Simulation summary

When barium niobium oxide (Ba<sub>2</sub>Nb<sub>2</sub>O<sub>7</sub>) (Cmcm) is calculated with r2SCAN meta-GGA, the formation energy is -3.17 eV per atom.